Calculated properties

formula & space group & functional & remark & formation enthalpy [eV per atom] & experimental value \\
\hline
TaPt2Ni & Pmmn & r2SCAN & - & -0.70 & - \\
TaCl3Br & C2/m & optB88-vdW & doubtful: it includes the strain energy of another functional's geometry & -1.48 & - \\
K3VTe4 & I-43m & vdW-DF3-opt2 & - & -0.71 & - \\
AcAgTeO6 & P312 & rMS-RPBEl & - & -1.29 & - \\
NiAuCu3In & P3m1 & HSE06 & - & 0.00 & - \\
Ba2IrCoCd4 & Amm2 & SevenNet-l3i5 (machine-learned potential) & - & -0.10 & - \\
In2Al4P3Sb3 & P-4m2 & r2SCAN & - & -0.35 & - \\
TlGaSeTe & P-6m2 & rev-vdW-DF2 & - & -0.20 & - \\
ScAgZn2 & Fm-3m & PBEsol & - & -0.31 & - \\
HP-clinoenstatite magnesium metasilicate & - & r2SCAN & - & -3.11 & MgSiO3 (enstatite, Pbca): formation enthalpy = -1549 kJ/mol (298 K) \\
Ca5Ga2As4 & Cmce & PET-OMat-S (machine-learned potential) & - & -0.83 & - \\
Ti2Nb3Ru5 & P4/mmm & PET-MAD-S 1.6 (machine-learned potential) & - & -0.50 & - \\
Y3P2Bi & P-3m1 & PET-OMat-S (machine-learned potential) & - & -1.38 & - \\
nickel dioxide & Fm-3m & r2SCAN & doubtful: it includes the strain energy of another functional's geometry & -0.26 & - \\
Ti6CrAl5 & P2/m & r2SCAN & - & -0.33 & - \\
Pd2Al & C2/m & HSE06 & - & -0.95 & - \\
Ag2MnGeSe4 & I-42m & LDA & doubtful: it includes the strain energy of another functional's geometry & -0.06 & - \\
Sn4SSeTe2 & C2/m & vdW-DF2 & - & -0.47 & - \\
Cu2SnSiP4 & I-4 & HSE06 & - & -0.04 & - \\
TiRhCoTl & I-4m2 & HSE06 & doubtful: it includes the strain energy of another functional's geometry & -0.41 & - \\
HfMoVTe6 & P3m1 & MS-PBEl & doubtful: it includes the strain energy of another functional's geometry & -0.38 & - \\
SrCaAuN & Cmcm & r2SCAN & - & -0.87 & - \\
Ni3PdSn3 & Cm & LDA & doubtful: it includes the strain energy of another functional's geometry & -0.25 & - \\
high-pressure orthorhombic iron tetraphosphide & - & r2SCAN & - & -0.33 & - \\